First-principles data

- MnPtSe₃S (space group Pm), uud state: rev-vdW-DF2 net magnetic moment μ 0.1 μ_B/atom
- Co₂Cu₇ (space group P3̄1m): DFT (r2SCAN) net magnetic moment μ 0.4 μ_B/atom
- TaFe (space group Pm3̄m), parallel (FM) spin order: PBEsol+SOC net magnetic moment μ 0.5 μ_B/atom
- FeCoNi₄ (space group C2/m), using the FePdNi₄ cell parameters: DFT-PBEsol net magnetic moment μ 1.1 μ_B/atom
- TiRu₆Ge₆ (space group P6/mmm): HISS net magnetic moment μ 0.4 μ_B/atom
- Ca₂Cr₂O₅ (space group P4/mmm): DFT-PBEsol (remark: not the ground state) net magnetic moment μ 0.6 μ_B/atom
- Rh4CoSi2 (space group R-3m), spins parallel: r²SCAN+SOC net magnetic moment μ 0.4 μ_B/atom
- Ti₂Fe₂In (space group P4/mbm): TM net magnetic moment μ 0.5 μ_B/atom
- Ni₂VPO₇ (space group Cm), parallel (FM) spin order: DFT-PBEsol net magnetic moment μ 0.4 μ_B/atom
- Ca₂LuCo₇P₃ (space group I4̄m2): hybrid DFT (HSE06) (remark: doubtful: the cell isn't fully relaxed) net magnetic moment μ 0.9 μ_B/atom
- Cr₂TiTaN₄ (space group Cm): mBEEF net magnetic moment μ 0.0 μ_B/atom
- Cr₂Au₅Si (space group Pbam): DFT (LDA) (remark: not the ground state) net magnetic moment μ 0.9 μ_B/atom
- Ba₄TiRu₃O₁₂ (space group R3̄m): r²SCAN+SOC net magnetic moment μ 0.2 μ_B/atom
- Ni₇Cd (space group Fm3̄m): TM (remark: doubtful) net magnetic moment μ 0.5 μ_B/atom
- BaSrTiRuO₆ (space group F4̄3m), under uniaxial strain of +4.5% in the [111] direction, other dimensions fixed: DFT (r2SCAN) net magnetic moment μ 0.2 μ_B/atom
- Be5Fe (space group F-43m): TM net magnetic moment μ 0.3 μ_B/atom